Crystal	Case	Method	Remark	Energy relative to AbC AccA stacking [meV per unit cell]	Interlayer separation measured between the facing planes of atoms [Å]	out-of-plane potential difference (top minus bottom, in vacuum) [mV]	Rigid-layer shear mode frequency [1/cm]	LB mode frequency (rigid-layer approximation) [1/cm]
AP-AlS/PtS2 with GaSe-type AlS above PtS2, AbC BaaB stacking	stacking listed bottom to top, anions in uppercase, layers strained to a common in-plane lattice constant	optB86b-vdW	not checked against measurements	3.51	3.052	155.2	19.4	35.7